Computed values

[r2SCAN+rVV10] hydroxylated hexagonal La2O3(0001), with 10.0 OH per nm², reaction O-H* + Ta(NMe2)5 → O-Ta(NMe2)4* + HNMe2 (first ligand exchange), 1.20 nm² cell: TS distance between the H and N atoms that become bonded = 1.45 Å, TS distance between the Ta and O atoms that become bonded = 2.11 Å, d(O–H) at the TS (bond cleaved) = 1.12 Å, d(Ta–N) at the TS (bond cleaved) = 2.27 Å, lower bound on the imaginary frequency of the transition state = 655 cm-1
[r2SCAN+rVV10] (0001)-oriented α-Al2O3 with a hydroxylated surface, 15.3 bridge-bonded OH per nm², reaction O-H* + V(NMe2)4 → O-V(NMe2)3* + HNMe2 (first ligand exchange), 1.37 nm² cell: TS distance between the H and N atoms that become bonded = 1.04 Å, TS distance between the V and O atoms that become bonded = 2.85 Å, d(O–H) at the TS (bond cleaved) = 1.95 Å, d(V–N) at the TS (bond cleaved) = 2.12 Å, lower bound on the imaginary frequency of the transition state = 33 cm-1
[r2SCAN+rVV10] pristine Pt(111) surface, reaction NMe2* + H* → HNMe2 (ligand's removal by adsorbed hydrogen; following HNMe2 → NMe2* + H*), 1.07 nm² cell (remark: its electronic state is in doubt): TS distance between the H and N atoms that become bonded = 1.86 Å, TS bond length r(H–Pt), shortest of 3 bonds broken in the reaction = 1.59 Å, TS bond length r(H–Pt), longest of 3 bonds broken in the reaction = 3.54 Å, R(N-Pt) in the transition-state geometry, shorter of the two bonds broken = 2.02 Å, TS bond length of the longer of the two N–Pt bonds that are cleaved = 3.71 Å, lower bound on the imaginary frequency of the transition state = 450 cm-1